- amorphous In-Ga-Zn oxide (In:Ga:Zn = 5:1:6), O atom (bonded to 2 In and 1 Ga; 3.07 Å from the defect) at an O vacancy (charge 0; the missing O was bonded to 2 In and 2 Zn; nearest metals In at 1.8 Å, In at 1.9 Å, Zn at 2.0 Å, Zn at 2.6 Å and Ga at 3.7 Å): r2SCAN (remark: such values missed their lab check; a learned potential made the glass) NQCC C_Q for ¹⁷O 4.62 MHz, asymmetry parameter of the nuclear quadrupole interaction 0.44
- H atom in an interstitial position near the boundary between monoclinic ZrO2(001) and amorphous SiO2, d = 0.7 Å from interface 1 into a-SiO2, bonding: 1 O (q = +1), 1 Si (q = -1): HSE06 (remark: one site in one model; a metastable level; this method missed its lab check) height of the 0/-1 charge-state transition level above the valence band maximum of monoclinic ZrO2 2.19 eV, (0/-1) trap depth below the conduction band of monoclinic ZrO2 (EC − ET) 3.02 eV, Fermi level above the amorphous SiO2 VBM at which charge states 0 and -1 have equal formation energy 2.72 eV, EC − Et (0/-1, a-SiO2) 4.75 eV
- pristine Al(111), surface Al atom (bonded to 9 Al, and to Si of the adsorbate; level with the adsorbate-free surface's top heavy atom) beside the adsorbed product of the step SiH2Cl* → SiH2* + Cl* (earlier: SiH2Cl2 dissociates at its bond to Cl), adsorbate coverage of 0.91 per nm²: PBEsol ΔSCF on r2SCAN+rVV10 geometries (remark: its lab check passed, but had no case like this; the product may have lower forms) BE(Al 2p3/2) relative to the Fermi edge with single-line experimental calibration 72.92 eV, Al 2p3/2 CLS relative to the substrate component 0.27 eV
- single-layer SnSe with the SnS-type structure, at +2% strain along the zigzag axis with the other axis held, in a form that is relaxed from a start with the two planes slid opposite ways, and the metals close together between the chalcogens, on the polar form's lattice: r2SCAN+rVV10 (remark: not checked against measurements) energy difference ΔE relative to the polar phase 242.26 meV per 4-atom cell
- AlN (wurtzite), Zn content 8.33% and Zr content 8.33% of cation sites, (0001) film, equibiaxial strain -3%, one SQS realization (Al40Zn4Zr4N48), lowest unconstrained path found for polarization switching in 48 f.u.: r2SCAN (remark: not checked against measurements) ferroelectric switching barrier 91.7 meV per formula unit
- HfB2 [P6/mmm], interstitial Al: optB86b-vdW on r2SCAN geometries (remark: not checked against measurements; may not be converged with the cell's size; it pushes an atom of B off its site) Al defect formation energy (reference: elemental bulk Al) 9.01 eV
- transition state of the gas-phase insertion WH2Cp2 + GeH2 → WH(GeH3)Cp2, on the singlet surface: ωB97X-D3(BJ) length of the breaking W–H bond 2.16 Å, Mayer bond order of the breaking W–H bond 0.29, length of the forming W–Ge bond 2.76 Å, W–Ge Mayer bond order (forming bond) 0.77, length of the forming Ge–H bond 1.65 Å, Ge–H Mayer bond order (forming bond) 0.66
- β-Si3N4(0001) with 6.0 NH2/nm² and 6.0 NH/nm², band of the antisymmetric C-H stretch of CH2 bonded to two C (one mode per cell) at the reacting site after the step N-H* + Ru(EtCp)(dmpd) → N-Ru(EtCp)* + Hdmpd (dmpd = 2,4-dimethylpentadienyl), supercell cross-section 1.5 nm²: r2SCAN+rVV10 (remark: such values missed their lab check in r2SCAN+rVV10; the product may have lower forms) vibrational frequency in the harmonic approximation 3025 cm-1, anharmonic wavenumber estimated from a Morse potential 2894 cm-1, harmonic freq. (deuterated, H → D) 2238 cm-1
- gaseous NiF(iPr-amd), name: (N,N'-diisopropylacetamidinato)fluoronickel: ωB97M-V//ωB97X-D3(BJ) (remark: a ground state's spin is unsure) energy change on structural relaxation of the cation after vertical ionization -0.25 eV
- single-layer α-In2Se3-structured GaInS3 with atomic planes S/Ga/S/In/S from the bottom up, polarization-flipped form with the fourfold metal on top, at the lattice of the polar form with the fourfold metal at the bottom: HSE06 on r2SCAN+rVV10 geometries (remark: not checked against measurements) theoretical electronic band gap 2.52 eV
- amorphous In-Ga-Zn oxide (In:Ga:Zn = 1:3:2), In atom (with a share of the trapped electrons; neighbours O at 2.23, 2.24, 2.25, 2.25 and 2.46 Å; nearest metal Ga at 2.57 Å; 3.62 Å from the defect) at interstitial H (charge -1; as a hydroxyl; nearest metals Ga at 2.3 Å, Zn at 2.4 Å, Zn at 2.7 Å, In at 2.8 Å and Ga at 2.8 Å): HSE06 ΔSCF on r2SCAN geometries (remark: not checked against measurements; a learned potential made the glass; metals trap two of the electrons, and in HSE06 such forms are almost never as stable as charge +1; includes a lasting rearrangement of the glass; without the cell's charged background, about 0.2 eV higher per unit of positive charge) EB(In 3d) − ⟨EB(In 3d, defect-free film)⟩ -0.04 eV
- amorphous In-Ga-Zn oxide (In:Ga:Zn = 10:1:1), O atom (bonded to 2 In and 1 Ga; 2.55 Å from the defect) at an O vacancy holding one H (charge +1; as H on metal; the missing O was bonded to 1 In, 1 Ga and 1 Zn; nearest metals Ga at 1.8 Å, Zn at 2.0 Å, In at 2.2 Å, In at 3.3 Å and In at 3.7 Å): r2SCAN (remark: not checked against measurements; a learned potential made the glass; the structure isn't a minimum in HSE06; without the cell's charged background, about 0.2 eV higher per unit of positive charge; with the core hole its sign may differ) initial-state O 1s core-level binding energy shift relative to the O average in the defect-free film -0.37 eV, initial-state ΔBE(O 1s) vs. the same atom without the defect 0.31 eV
- near-interface hydrogen interstitial in a-HfO2/ML-WS2, site 0.4 Å deep in the WS2 monolayer from interface 1, bound to 1 O (charge +1) or to 1 Hf (charge -1): r2SCAN+rVV10 (remark: one site in one model; one charge is only metastable; its depth differs with its charge; the same calculation in HSE06 missed its lab check) CTL (+1/-1) referenced to the VBM of single-layer WS2 1.86 eV
- Si0.5Ge0.5(100) surface with OH bound to the Si atom and H to the Ge atom of each dimer, on alternating sides of the row, C atom (in C5H13AlO; bonded to 3 H and Al; one of 2 alike) of reacted AlMe2(OiPr) (turned into C5H14AlO2 (with OH from the slab, on Si)), adsorbate coverage of 0.82 per nm²: r2SCAN ΔSCF on r2SCAN+rVV10 geometries (remark: its lab check passed, but had no case like this; one random arrangement of the alloy; other products may be lower) binding energy Eb of the carbon 1s level with respect to the vacuum level of the surface without adsorbates (calibrated to one measured line) 287.81 eV
- 6-cation-layer free-standing (100) slab of α-PbO2-structured TiO2 (Pbcn), hkl in the 4.5 × 5.5 × 4.9 Å cell setting, 3 H2O/27 Å² adsorbed on each face: r2SCAN+rVV10 (remark: not checked against measurements) cation layer 1–2 spacing (surface layer = 1, avg. of both sides) 2.275 Å, cation layer 2–3 spacing (surface layer = 1, avg. of both sides) 2.262 Å, cation layer 3–4 spacing (surface layer = 1, avg. of both sides) 2.265 Å
- amorphous SiO2 with 4.1 OH per nm², band of the Si-C stretch of CH2 bonded to C and Si (mixed with the skeletal bend at Si bonded to C, two Cl and O; one mode per cell) at the reacting site before the step O-H* + O-Si(nPr)Cl2* → (O)2Si(nPr)Cl* + HCl (earlier: Si(nPr)Cl3 binds at O-H and loses Cl as HCl), 1.5 nm² cell: r2SCAN+rVV10 (remark: not checked against measurements; one small patch, and a learned potential made the glass) IR intensity per cell with the field normal to the surface 20 km/mol
- titanium aluminum carbide Ti2AlC [P63/mmc, no. 194], Cl bound to the Ti vacancy, Cl coordinated by 3 Ti, one Al displaced from its lattice site onto the Ti sublattice, vacancy formation energy included, referenced to Cl2 gas and elemental Ti: PBEsol on rescaled r2SCAN geometries (remark: not checked against measurements) solution energy without ZPE correction 1.50 eV, dissolution energy with r2SCAN zero-point correction 1.52 eV
- NiSi [Pnma], La migration by the vacancy mechanism, on Si's site, paired with a vacancy of Si, axes b < a < c: optB86b-vdW on r2SCAN geometries (remark: not checked against measurements; may not be converged with the cell's size; the host rearranges differently round the pair and the lone vacancy) vacancy–solute binding energy, positive for attraction 1.88 eV
- C (carbon) [Fd-3m, no. 227], substitutional beryllium impurity neighboring a substitutional beryllium impurity, charge 0, spin 1, about C3v symmetry, nucleus: C with 4 C at 1.52 to 1.55 Å, 1.52 Å from the atom with the most spin, mean of 6 alike: PBEsol on HSE06 geometries ¹³C Fermi contact term a -1.35 MHz, ¹³C anisotropic hyperfine parameter b (A∥ = a + 2b) 1.45 MHz, integrated spin magnetization in the atom's Voronoi volume 0.020 electrons
- the gas-phase protolysis Ti(OH)Br3 + H2O → Ti(OH)2Br2 + HBr: transition-state theory with Eckart tunneling on PW6B95-D3(BJ)//ωB97X-D3(BJ) (remark: the same calculation in ωB97M-V missed its lab check on rates) log10 k_HPL at 100 °C (k in cm³/molecule/s) -19.4, log10 k_HPL at 200 °C (k in cm³/molecule/s) -18.2, log10 k_HPL at 300 °C (k in cm³/molecule/s) -17.4, log10 k_HPL at 400 °C (k in cm³/molecule/s) -16.7
- the reaction MoCp(CO)2* → Mo(CO)2* + (Cp)* on Mo(110) precovered with 11.4 O per nm², 1.75 nm² cell: harmonic transition-state theory on rev-vdW-DF2 (remark: this method missed its lab check on clean surfaces' barriers; the layer has a lower arrangement that the search missed; the barrier may be far too high, as the path may not begin at the reactant's lowest pose; the surface itself rearranges; the layer rearranges into a higher form than its reference, and a lower one may exist; the saddle is mainly another motion than the bond's breaking) log10 of the forward rate coefficient in s⁻¹ at 200 °C -19.6, log10 of the forward rate coefficient in s⁻¹ at 300 °C -13.6, log10 of the forward rate coefficient in s⁻¹ at 400 °C -9.4
- Sc-Al compound ScAl [Pm-3m, no. 221], Ar_i migration, argon pressure of 1 bar, dilute limit assumed, ignoring compound formation: r2SCAN + harmonic transition-state theory (remark: not checked against measurements; the whole cell distorts at a saddle, so it may depend much on the cell's size) log₁₀ of the permeability Φ (atoms m⁻¹ s⁻¹) at 100 °C -95.3, log₁₀ of the permeability Φ (atoms m⁻¹ s⁻¹) at 400 °C -45.7, log₁₀ of the permeability Φ (atoms m⁻¹ s⁻¹) at 800 °C -22.6
- wurtzite zinc(II) oxide, tin-on-zinc substitution, total magnetization (μB): 0 for q = +2, 1 for q = +1: HSE06 (remark: such energies were too low in their lab check) vertical photoionisation energy for electron release from charge state +1 0.72 eV, vertical emission energy for radiative capture of a hole by the defect in charge state +1 1.82 eV
- hydroxylated cubic bixbyite In2O3(111) (3.4 bridging OH/nm²), Cl atom (in Cl3Hf; bonded to Hf, and to In of the surface) of reacted HfCl4 (split into Cl3Hf (on In and O) and Cl (on In)), adsorbate coverage of 0.56 per nm²: PBEsol ΔSCF on r2SCAN+rVV10 geometries (remark: its lab check passed, but had no case like this; other products may be lower) binding energy Eb of the chlorine 2p3/2 level with respect to the vacuum level of the surface without adsorbates (calibrated to one measured line) 202.74 eV